First-principles data

* GaRu2V2 in Cmcm, (001) surface, slab thickness = 8.3 Å: PBEsol density of states within about 0.2 eV of the Fermi energy 0.891 states/eV per atom
* eulytine (bismuth orthosilicate), Co(Bi), site fraction 1/8: LDA+U total spin magnetic moment of the cell 4 μ_B, maximum atom-resolved spin moment 2.970 μ_B
* ordered Zr0.6Ti0.4N in I4/mmm: PET-OMat-S (machine-learned potential) ΔHf -1.75 eV atom⁻¹
* Pt5V4Nb in P4/mmm, Au(Pt) (site 3 of 3), 10% Au substitution: LDA density of states within about 0.4 eV of the Fermi energy 0.878 states/eV per atom
* CrRh4 in I4/m, (110) surface, 12.6 Å film: rVV10 (remark: doubtful: it includes the strain energy of another functional's geometry) surface energy γ 2.76 J/m2
* GaAl2B3N6 in P31m, (10-10) surface, slab thickness = 12.8 Å: HSE06@PBE EA 2.09 eV
* AlIn5P4Sb2 in P3m1, Al(Sb) (q = 0) (site 2 of 2), 36-atom cell, chemical potentials of the pure elements: r²SCAN (remark: doubtful) defect formation enthalpy ΔHf 1.17 eV
* Ni7MnMg4 in P2/m, large pair separation: r²SCAN density of states within about 0.4 eV of the Fermi energy 0.775 states/eV per atom, maximum atom-resolved spin moment 3.541 μ_B, pair interaction energy (negative = attractive) -0.044 eV